(101)-oriented α-cristobalite SiO₂ with 4.9 single surface silanol groups per square nanometer, etch step (*O)3SiF + CH3F(g) → (*O)2SiF2 + *OCH3 (CH3F breaking the Si-O back bond), 1.63 nm² cell / r2SCAN+rVV10 (remark: charges from the smooth valence density) / combined Bader charge at the saddle point of the atoms originally in the gas phase -0.13 e / overall Bader (AIM) charge on the atoms of gas-phase origin with the products adsorbed on the surface -0.25 e